Simulation summary

r2SCAN meta-GGA run on ZnGa5O8 in F-43m finished: E_form = -1.9 eV/atom
r2SCAN meta-GGA run on Rh3Sn2Ge in P-6 finished: total magnetic moment per atom = 0.0 μB per atom
r2SCAN meta-GGA run on monoclinic CuGa3P2S2 in Pm, No. 6 finished: V/N = 20 Å³ per atom
DFT (PBEsol) run on cubic Ta6InSb(111) slab in Pm-3, No. 200 finished: γ_surf = 2.2 J/m2